DFT results

compound	space group	case	theory	VBM depth below vacuum [eV]
zinc blende AlP(110) slab	-	film 9.7 angstroms in thickness	PBE	5.7
beta-NaBH4(001) slab	P4_2/nmc	film 5.8 angstroms in thickness	LDA	6.9